DFT results

1. Pd2Ni6Ge7Si in Pm, -0.5% biaxial strain in the (001) plane: rSCAN density of states within about 0.4 eV of the Fermi level 0.297 states/eV per atom
2. Cs2Rb2NCl in Pm: PBEsol density of states within about 0.4 eV of the Fermi level 0.256 states/eV per atom
3. HfTiV2Se8 in Cmm2: r2SCAN density of states within about 0.4 eV of the Fermi level 0.490 states/eV per atom, spin polarisation near the Fermi level 73.31 %, largest spin moment on one atom 1.720 μB
4. Hf1 Nb1 O8 V1 W1 in Pmmm, #47: PBEsol density of states within about 0.4 eV of the Fermi level 0.517 states/eV per atom, spin polarisation near the Fermi level 47.70 %, largest spin moment on one atom 1.266 μB
5. Ta5WC6 in Cmmm, -1% uniaxial strain along [001]: PBE density of states within about 0.4 eV of the Fermi level 0.345 states/eV per atom, uniaxial stress, positive in tension -8.179 GPa
6. Se5 Ta3 Te3 W1 in P3m1, #156: r2SCAN density of states within about 0.4 eV of the Fermi level 0.553 states/eV per atom
7. Au1 In1 O1 in P-42m, #111: PBE+D4 density of states within about 0.4 eV of the Fermi level 0.210 states/eV per atom
8. Ag3 Au7 Bi3 Sn2 in P3m1, #156, 6 GPa: PBEsol density of states within about 0.4 eV of the Fermi level 0.341 states/eV per atom
9. Ba1 Ni8 Sn2 Zr1 in Cmmm, #65, -2.25% strain along the [100] axis, no transverse cell relaxation: PBE density of states within about 0.4 eV of the Fermi level 0.927 states/eV per atom, energy relative to the unstrained cell 4.923 meV/atom, uniaxial stress, positive in tension -4.275 GPa
10. Se1 Te1 W1 in Pm, #6, biaxially strained by -1% in the (001) plane: PBE density of states within about 0.4 eV of the Fermi level 0.289 states/eV per atom
11. Rh3PtNi2Al6 in P4mm, -1.5% biaxial strain in the (001) plane: AM05 density of states within about 0.4 eV of the Fermi level 0.369 states/eV per atom, energy relative to the unstrained cell 2.068 meV/atom, mean in-plane stress, positive in tension -1.882 GPa
12. C2 N2 Nb1 Ta7 in Pm, #6, biaxially strained by -2.4% in the (010) plane: r2SCAN density of states within about 0.4 eV of the Fermi level 0.350 states/eV per atom, energy relative to the unstrained cell 27.66 meV/atom, mean in-plane stress, positive in tension -14.07 GPa
13. C1 Hf2 N2 Zr1 in C2, #5, biaxially strained by +2.4% in the (001) plane: PBEsol density of states within about 0.4 eV of the Fermi level 0.279 states/eV per atom
14. Mo1 Nb1 S3 Se1 in P3m1, #156: LDA (remark: doubtful) density of states within about 0.4 eV of the Fermi level 0.373 states/eV per atom
15. Mo3 S7 Ta1 Te1 in Cm, #8, biaxially strained by -0.5% in the (100) plane: vdW-DF-cx density of states within about 0.4 eV of the Fermi level 0.267 states/eV per atom, energy relative to the unstrained cell 0.725 meV/atom, mean in-plane stress, positive in tension -1.188 GPa
16. Co2 Cu1 S4 in Fd-3m, #227, (001)-plane biaxial strain: +1.6%, cell clamped out of plane: PBEsol density of states within about 0.4 eV of the Fermi level 0.531 states/eV per atom